DFT results

formula & space group & case & method & near-Fermi-level density of states (DOS, window half-width ≈ 0.4 eV) [states/eV per atom] \\
\hline
LaZnIn & P63mc & Ge substituting for In, 1 in 8 & r2SCAN & 0.400 \\
V$_{2}$W$_{6}$CN$_{7}$ & P3m1, #156 & - & optB86b-vdW & 0.448 \\